compound	space group	case	experimental value	theory	remark	result
Pm₂Ag	P4/mmm, no. 123	(110) face	-	r²SCAN	-	work function 2.96 eV
defect chalcopyrite HgIn₂Te₄	-	-	-	Boltzmann equation in r²SCAN+rVV10	-	share of the lattice thermal conductivity that is tunnelling between modes at 300 K by the Boltzmann equation in r2SCAN 3.00 %; ratio of the best direction's lattice thermal conductivity to the worst's at 300 K by the Boltzmann equation in r2SCAN 1.06; lattice thermal conductivity in its worst direction at 300 K by the Boltzmann equation in r2SCAN 1.45 W/(m K); mean width of the phonons, as a share of their frequency, at 300 K by the Boltzmann equation in r2SCAN 1.60 %; mean lattice thermal conductivity in r2SCAN with dispersion forces at 300 K 1.51 W/(m K)
Sr₃CdO₄	R3̄c, no. 167	-	-	r²SCAN	-	theoretical band gap 1.85 eV
chalcopyrite magnesium germanium diarsenide	-	bands: hse06, direction: fastest, kelvin: 600, field: 100, length: 50, height: 0.574	-	ensemble Monte Carlo (on r²SCAN's valleys corrected by HSE06, with an input set by hand)	with an input chosen by hand	mean velocity of electrons over their first 50 nm at 100 kV/cm and 600 K 2.44 10⁷ cm/s; electron mobility along the field by Monte Carlo at 600 K 1300 cm²/(V s)
PtIrTe3	R-3m	(0001) surface	-	r²SCAN+D4	-	work function 5.18 eV
magnesium germanium nitride (MgGeN₂)	I4̄2d, no. 122	-	-	r²SCAN+rVV10	-	shear modulus 86 GPa; Young's modulus 220 GPa
SrCa₃Hf₄O₁₂	Pm, no. 6	-	-	HSE	-	theoretical band gap 6.07 eV
CaTiGeO₅	C2/c, no. 15	-	-	r²SCAN	-	density 4.13 g/cm³; energy above competing phases -16 meV/atom; cohesive energy 5.97 eV/atom
Sc₂SeS₂	Fddd, no. 70	-	-	HSE	-	net moment 0.00 μB per atom
Sc₂Ir₃Al	Cmmm, no. 65	-	-	r²SCAN	-	volume 15.5 Å³ per atom
tetragonal yttrium digermanate	-	-	refractive index = 1.84	an independent-particle absorption spectrum (r²SCAN, shifted to HSE06's gap)	-	theoretical height of the onset of absorption above the band gap 0.05 eV; birefringence at 589 nm 0.020; refractive index at 589 nm 1.84
AgMgGaSe₃	I4̄2d, no. 122	-	-	r²SCAN+rVV10, for one domain at 0 K	-	size of the longitudinal piezoelectric coefficient d along c 0.0 pC/N